Within r2SCAN, calcite (CCaO₃) is found to have a highest phonon frequency ω_max of 1560 cm-1, a highest zone-center longitudinal optical phonon frequency of 1560 cm-1, an arithmetic mean of the phonon frequencies of 543 cm-1, a TD derived from the average phonon frequency of 1042 K, a largest gap in the vibrational density of states (VDOS) of 316 cm-1 and a ZPVE of 101.0 meV per atom. In the lab, it shows a Debye temperature of 495 K (298 K, from elastic constants, sound velocities). BeS₂Zn (I4̄2d, No. 122) was studied in r2SCAN, where its highest phonon frequency ω_max equals 595 cm-1, its highest zone-center longitudinal optical phonon frequency equals 595 cm-1, its arithmetic mean of the phonon frequencies equals 305 cm-1, its TD derived from the average phonon frequency equals 585 K, its largest gap in the vibrational density of states (VDOS) equals 126 cm-1 and its ZPVE equals 56.7 meV per atom. AsP₃ (Pm, No. 6) was studied in r2SCAN+rVV10, where its highest phonon frequency ω_max equals 407 cm-1, its arithmetic mean of the phonon frequencies equals 232 cm-1, its TD derived from the average phonon frequency equals 445 K, its largest gap in the vibrational density of states (VDOS) equals 0 cm-1, its ZPVE equals 43.1 meV per atom and its specific heat at constant volume at 298 K equals 0.528 J g⁻¹ K⁻¹. aluminate sodalite Al₆Cd₄O₁₂Te was studied in r2SCAN, where its highest phonon frequency ω_max equals 896 cm-1, its highest zone-center longitudinal optical phonon frequency equals 889 cm-1, its arithmetic mean of the phonon frequencies equals 403 cm-1, its TD derived from the average phonon frequency equals 773 K, its largest gap in the vibrational density of states (VDOS) equals 42 cm-1 and its ZPVE equals 75.0 meV per atom. Within r2SCAN+rVV10, O₈W₂Zr (C2/m, No. 12) is found to have a highest phonon frequency ω_max of 1019 cm-1, an arithmetic mean of the phonon frequencies of 388 cm-1, a TD derived from the average phonon frequency of 745 K, a largest gap in the vibrational density of states (VDOS) of 269 cm-1, a ZPVE of 72.2 meV per atom and a specific heat at constant volume at 298 K of 0.344 J g⁻¹ K⁻¹. In experiments on O8W2Zr (phase not stated), the Debye temperature is 311 K (calorimetric, from Debye T^3 law, 1.8-2.6 K, low-temperature heat capacity). Within r2SCAN, Ni₂Si₂Zr (I4/mmm, No. 139) is found to have a highest phonon frequency ω_max of 491 cm-1, an arithmetic mean of the phonon frequencies of 254 cm-1, a TD derived from the average phonon frequency of 488 K, a largest gap in the vibrational density of states (VDOS) of 83 cm-1, a ZPVE of 47.3 meV per atom and a specific heat at constant volume at 298 K of 0.409 J g⁻¹ K⁻¹. Within r2SCAN, Al₂Cu₂Se₃Te (C2, No. 5) is found to have a highest phonon frequency ω_max of 374 cm-1, a highest zone-center longitudinal optical phonon frequency of 374 cm-1, an arithmetic mean of the phonon frequencies of 178 cm-1, a TD derived from the average phonon frequency of 342 K, a largest gap in the vibrational density of states (VDOS) of 114 cm-1 and a ZPVE of 33.2 meV per atom. Within r2SCAN+U, NiO₆RuY₂ (P2₁/c, No. 14) is found to have a highest phonon frequency ω_max of 687 cm-1, a highest zone-center longitudinal optical phonon frequency of 687 cm-1, an arithmetic mean of the phonon frequencies of 339 cm-1, a TD derived from the average phonon frequency of 650 K, a largest gap in the vibrational density of states (VDOS) of 9 cm-1 and a ZPVE of 63.0 meV per atom.